DFT results

compound; system; method; remark; result
non-crystalline In–Ga–Zn oxide with [In]:[Ga]:[Zn] = 3:2:1; "In atom (neighbours O at 2.07, 2.10, 2.11, 2.11 and 2.26 Å; nearest metal Ga at 2.91 Å; 2.33 Å from the defect) at an O vacancy (charge +2; the missing O was bonded to 4 In; nearest metals In at 2.3 Å, In at 2.5 Å, In at 2.6 Å, In at 2.9 Å and In at 3.2 Å)"; HSE06 on r2SCAN geometries; "such values missed their lab check, which had only other elements; a learned potential made the glass"; "C_Q(¹¹⁵In) 228 MHz; asymmetry parameter η of the electric field gradient tensor 0.76"
non-crystalline In–Ga–Zn oxide with [In]:[Ga]:[Zn] = 1:3:6; "In atom (bonded to 5 O; to 6 O without the defect; 2.46 Å from the defect) at an O vacancy holding one H (charge +1; as H on metal; the missing O was bonded to 3 In and 1 Zn; nearest metals In at 2.2 Å, In at 2.5 Å, Zn at 2.5 Å, In at 2.5 Å and In at 3.0 Å)"; DFT-r2SCAN; "such values missed their lab check, which had only other elements; a learned potential made the glass"; "C_Q(¹¹⁵In) -210 MHz; asymmetry parameter η of the electric field gradient tensor 0.86"
amorphous indium-zinc oxide (2:1 In:Zn); In atom (bonded to 6 O at 2.06 to 2.53 Å), defect-free, quenched sample 7; DFT-r2SCAN; "such values missed their lab check, which had only other elements; a learned potential made the glass"; "C_Q(¹¹⁵In) -269 MHz; asymmetry parameter η of the electric field gradient tensor 0.73"
amorphous In-Zn oxide (In:Zn = 5:1); "In atom (bonded to 5 O; 3.31 Å from the defect) at an O vacancy holding one H (charge +1; as H on metal; the missing O was bonded to 2 In and 1 Zn; nearest metals Zn at 1.9 Å, In at 2.2 Å, In at 2.5 Å, Zn at 3.2 Å and In at 3.2 Å)"; LAK on r2SCAN geometries; "such values missed their lab check, which had only other elements; a learned potential made the glass; the sign means little, as η is near 1"; C_Q(¹¹⁵In) 169 MHz
non-crystalline In–Ga–Zn oxide with [In]:[Ga]:[Zn] = 3:1:1; In atom (bonded to 6 O at 2.09 to 2.37 Å) (the lower in coupling of 2 such), defect-free, quenched sample 6; DFT-r2SCAN; "such values missed their lab check, which had only other elements; a learned potential made the glass"; "C_Q(¹¹⁵In) 192 MHz; asymmetry parameter η of the electric field gradient tensor 0.57"
amorphous InGaZnO4 of low density (5.53 g/cm³); "In atom (bonded to 5 O; 3.30 Å from the defect) at an O vacancy with one H 2.2 Å away (charge -1; as H on metal; the missing O was bonded to 2 In and 1 Ga; the metals nearest to the vacant site are In at 1.4 Å, In at 1.9 Å, Ga at 2.9 Å, Zn at 3.0 Å and Ga at 3.1 Å)"; DFT-r2SCAN; "such values missed their lab check, which had only other elements; a learned potential made the glass; it may ionize in a larger cell; metals trap two of the electrons, and in HSE06 such forms are almost never as stable as charge +1; the sign means little, as η is near 1"; "C_Q(¹¹⁵In) -105 MHz; asymmetry parameter η of the electric field gradient tensor 1"
amorphous form of In2O3; "In atom (neighbours O at 2.07, 2.12, 2.16, 2.27, 2.27 and 2.30 Å; nearest metal In at 3.09 Å; 2.69 Å from the defect) at interstitial H (charge +1; as a hydroxyl; nearest metals In at 2.4 Å, In at 2.4 Å, In at 2.5 Å, In at 2.7 Å and In at 3.5 Å)"; DFT-r2SCAN; "such values missed their lab check, which had only other elements; a learned potential made the glass; the structure isn't a minimum in HSE06; the sign means little, as η is near 1"; "C_Q(¹¹⁵In) 257 MHz; asymmetry parameter η of the electric field gradient tensor 0.98"
amorphous indium-gallium oxide (2:1 In:Ga); "In atom (bonded to 6 O; to 5 O without the defect; 3.85 Å from the defect) at an O vacancy (charge 0; the missing O was bonded to 2 In and 2 Ga; nearest metals In at 1.7 Å, Ga at 1.7 Å, In at 2.1 Å, Ga at 2.9 Å and Ga at 3.6 Å)"; DFT-r2SCAN; "such values missed their lab check, which had only other elements; a learned potential made the glass; includes a lasting rearrangement of the glass"; "C_Q(¹¹⁵In) 107 MHz; asymmetry parameter η of the electric field gradient tensor 0.44"
amorphous In-Ga-Zn oxide (In:Ga:Zn = 4:1:1); "In atom (bonded to 5 O; 3.96 Å from the defect) at interstitial H (charge -1; as H on metal; nearest metals Ga at 1.6 Å, Zn at 1.8 Å, In at 2.5 Å, Zn at 2.7 Å and Ga at 3.1 Å)"; DFT-r2SCAN; "such values missed their lab check, which had only other elements; a learned potential made the glass; usually not the lowest form at this charge; includes a lasting rearrangement of the glass"; "C_Q(¹¹⁵In) 252 MHz; asymmetry parameter η of the electric field gradient tensor 0.37"
amorphous indium-zinc oxide (1:1 In:Zn); "In atom (bonded to 5 O; 2.60 Å from the defect) at an O vacancy holding one H (charge +1; as H on metal; the missing O was bonded to 3 In; nearest metals In at 1.9 Å, In at 2.3 Å, In at 2.6 Å, Zn at 3.3 Å and Zn at 3.3 Å)"; DFT-r2SCAN; "such values missed their lab check, which had only other elements; a learned potential made the glass; includes a lasting rearrangement of the glass"; "C_Q(¹¹⁵In) 351 MHz; asymmetry parameter η of the electric field gradient tensor 0.46"
amorphous indium-gallium oxide (3:1 In:Ga); "In atom (bonded to 5 O; 2.85 Å from the defect) at interstitial H (charge -1; as a hydroxyl; nearest metals In at 2.6 Å, In at 2.6 Å, In at 2.9 Å, In at 3.2 Å and In at 3.5 Å)"; DFT-r2SCAN; "such values missed their lab check, which had only other elements; a learned potential made the glass; metals trap two of the electrons, and in HSE06 such forms are almost never as stable as charge +1; the sign means little, as η is near 1"; "C_Q(¹¹⁵In) 248 MHz; asymmetry parameter η of the electric field gradient tensor 0.92"
amorphous In-Zn oxide (In:Zn = 1:2); "In atom (bonded to 5 O; to 6 O without the defect; 2.61 Å from the defect) at an O vacancy (charge 0; the missing O was bonded to 2 In and 2 Zn; nearest metals In at 1.7 Å, Zn at 2.1 Å, Zn at 2.4 Å, In at 2.6 Å and Zn at 3.2 Å)"; HSE06 on r2SCAN geometries; "such values missed their lab check, which had only other elements; a learned potential made the glass; it may ionize in a larger cell"; C_Q(¹¹⁵In) 298 MHz
non-crystalline In–Ga–Zn oxide with [In]:[Ga]:[Zn] = 2:2:1; "In atom (with a share of the trapped electrons; neighbours O at 2.07, 2.26, 2.37 and 2.56 Å; nearest metal In at 2.82 Å; 3.34 Å from the defect) at interstitial H (charge -1; as a hydroxyl; nearest metals In at 2.6 Å, Ga at 2.7 Å, In at 2.8 Å, Ga at 2.8 Å and In at 2.8 Å)"; LAK on r2SCAN geometries; "such values missed their lab check, which had only other elements; a learned potential made the glass; metals trap two of the electrons, and in HSE06 such forms are almost never as stable as charge +1; includes a lasting rearrangement of the glass"; "C_Q(¹¹⁵In) -421 MHz; asymmetry parameter η of the electric field gradient tensor 0.53"
amorphous In-Ga oxide (In:Ga = 1:5); "In atom (bonded to 5 O and 1 H; to 6 O without the defect; 1.97 Å from the defect) at an O vacancy holding one H (charge +1; as H on metal; the missing O was bonded to 1 In and 2 Ga; nearest metals Ga at 1.7 Å, In at 2.1 Å, Ga at 2.3 Å, Ga at 3.2 Å and Ga at 3.4 Å)"; DFT-r2SCAN; "such values missed their lab check, which had only other elements; a learned potential made the glass"; "C_Q(¹¹⁵In) 345 MHz; asymmetry parameter η of the electric field gradient tensor 0.32"
amorphous indium-gallium oxide (1:2 In:Ga); "In atom (bonded to 6 O; 3.89 Å from the defect) at interstitial H (charge -1; as a hydroxyl; nearest metals Ga at 2.3 Å, Ga at 2.5 Å, Ga at 2.5 Å, Ga at 2.6 Å and In at 3.0 Å)"; DFT-r2SCAN; "such values missed their lab check, which had only other elements; a learned potential made the glass; metals trap two of the electrons, and in HSE06 such forms are almost never as stable as charge +1; includes a lasting rearrangement of the glass"; "C_Q(¹¹⁵In) -212 MHz; asymmetry parameter η of the electric field gradient tensor 0.63"
amorphous indium-zinc oxide (1:5 In:Zn); "In atom (bonded to 5 O; 3.58 Å from the defect) at an O vacancy (charge +2; the missing O was bonded to 4 Zn; nearest metals Zn at 1.9 Å, Zn at 2.2 Å, Zn at 2.5 Å, Zn at 2.5 Å and Zn at 3.3 Å)"; DFT-r2SCAN; "such values missed their lab check, which had only other elements; a learned potential made the glass"; "C_Q(¹¹⁵In) -167 MHz; asymmetry parameter η of the electric field gradient tensor 0.56"